Computed values

* CoPt₂Cu₃ (Cmcm): DFT (PBEsol) CoCu–PtCu mixing energy (P63/mmc endmembers as reference) 21.94 meV per atom, isotropic Poisson ratio (VRH) 0.350, longitudinal sound velocity vl (polycrystalline) 4.645 km s⁻¹, transverse elastic wave velocity in the polycrystal 2.229 km s⁻¹, Debye temperature ΘD from the average sound velocity 320.4 K